Calculated properties

Crystal & Theory & Remark & Allen-Feldman thermal conductivity at 300 K [W/(m K)] & Thermal diffusivity at 300 K [mm²/s] \\
\hline
amorphous La60Ga40 oxide & r²SCAN+rVV10 & a learned potential made the glass; this method failed its lab check; its conductivities tend to be low & 0.697 & 0.316 \\